Calculated properties

When wurtzite ZnO alloyed with Sr at 4.17% of the cation sites (stress-free, one quasi-random Zn46Sr2O48 cell) is calculated with r2SCAN+rVV10, the effective coordination number of Zn is 4.0, the mean bond length of Zn is 1.970 Å, the effective coordination number of Sr is 4.0, the mean bond length of Sr is 2.331 Å, the effective coordination number of O is 3.9 and the mean bond length of O is 1.973 Å.
When the polar Pca2₁ phase of ZrO2 with 9.38 cat.% Zn and compensating vacancies on 4.69% of O sites (stress-free, one quasi-random Zr29Zn3O61 cell) is calculated with r2SCAN+rVV10, the effective coordination number of Zn is 4.9, the mean bond length of Zn is 2.064 Å, the effective coordination number of Zr is 6.4, the mean bond length of Zr is 2.133 Å, the effective coordination number of O is 3.4 and the mean bond length of O is 2.130 Å.
When wurtzite ZnO co-doped with Li (25% of cation sites) and B (25% of cation sites) (stress-free, one quasi-random Zn24Li12B12O48 cell) is calculated with r2SCAN+rVV10, the effective coordination number of Zn is 3.8, the mean bond length of Zn is 1.957 Å, the effective coordination number of Li is 3.7, the mean bond length of Li is 1.947 Å, the effective coordination number of B is 3.1 and the mean bond length of B is 1.413 Å.
When wurtzite Zn0.67Mg0.33O with Ca on 8.33% of the cation sites (stress-free, one quasi-random Zn28Mg16Ca4O48 cell) is calculated with r2SCAN+rVV10, the effective coordination number of Zn is 4.0, the mean bond length of Zn is 1.976 Å, the effective coordination number of Mg is 4.0, the mean bond length of Mg is 1.968 Å, the effective coordination number of Ca is 4.0 and the mean bond length of Ca is 2.192 Å.
When wurtzite ZnO with Mg on 33.3% of the cation sites ((0001) film at -2% biaxial strain, one quasi-random Zn32Mg16O48 cell) is calculated with r2SCAN+rVV10, the effective coordination number of Zn is 4.0, the mean bond length of Zn is 1.958 Å, the effective coordination number of Mg is 4.0, the mean bond length of Mg is 1.946 Å, the effective coordination number of O is 4.0 and the mean bond length of O is 1.954 Å.
When wurtzite ZnO with Cd on 25% of the cation sites (stress-free, one quasi-random Zn36Cd12O48 cell) is calculated with r2SCAN+rVV10, the effective coordination number of Zn is 4.0, the mean bond length of Zn is 1.973 Å, the effective coordination number of Cd is 4.0, the mean bond length of Cd is 2.177 Å, the effective coordination number of O is 3.8 and the mean bond length of O is 2.004 Å.
When wurtzite ZnO alloyed with Be at 25% of the cation sites ((0001) film at -3% biaxial strain, one quasi-random Zn36Be12O48 cell) is calculated with r2SCAN+rVV10, the effective coordination number of Zn is 4.0, the mean bond length of Zn is 1.940 Å, the effective coordination number of Be is 3.9, the mean bond length of Be is 1.653 Å, the effective coordination number of O is 3.4 and the mean bond length of O is 1.815 Å.
When ZnO in the NaCl (B1) structure containing 8.33% cadmium on the metal sites (stress-free, one quasi-random Zn44Cd4O48 cell) is calculated with r2SCAN+rVV10, the effective coordination number of Zn is 5.9, the mean bond length of Zn is 2.133 Å, the effective coordination number of Cd is 6.0, the mean bond length of Cd is 2.267 Å, the effective coordination number of O is 5.9 and the mean bond length of O is 2.141 Å.
We ran r2SCAN+rVV10 on antipolar orthorhombic Pbca ZrO2 with a zinc cation fraction of 6.25% and a compensating oxygen-vacancy concentration of 3.12% of O sites (stress-free, one quasi-random Zr30Zn2O62 cell) and found that its effective coordination number of Zn is 5.1, its mean bond length of Zn is 2.094 Å, its effective coordination number of Zr is 6.7, its mean bond length of Zr is 2.142 Å, its effective coordination number of O is 3.4 and its mean bond length of O is 2.139 Å.
When wurtzite ZnO co-doped with Li (8.33% of cation sites) and Ga (8.33% of cation sites) (stress-free, one quasi-random Zn40Li4Ga4O48 cell) is calculated with r2SCAN+rVV10, the effective coordination number of Zn is 3.9, the mean bond length of Zn is 1.961 Å, the effective coordination number of Li is 4.0, the mean bond length of Li is 1.956 Å, the effective coordination number of Ga is 4.0 and the mean bond length of Ga is 1.865 Å.
When Zn-doped anatase TiO2 with 1 Zn substituting for Ti and 1 oxygen vacancy per 8 formula units (lowest arrangement found, stress-free, space group Cm) is calculated with r2SCAN+rVV10 (remark: not checked against measurements), the effective coordination number of Zn is 4.4, the largest displacement of Zn from its ideal site is 0.41 Å and the largest displacement of O from its ideal site is 1.08 Å.
When ZnO in the NaCl (B1) structure containing 33.3% magnesium on the metal sites (stress-free, one quasi-random Zn32Mg16O48 cell) is calculated with r2SCAN+rVV10, the effective coordination number of Zn is 6.0, the mean bond length of Zn is 2.125 Å, the effective coordination number of Mg is 6.0, the mean bond length of Mg is 2.103 Å, the effective coordination number of O is 6.0 and the mean bond length of O is 2.117 Å.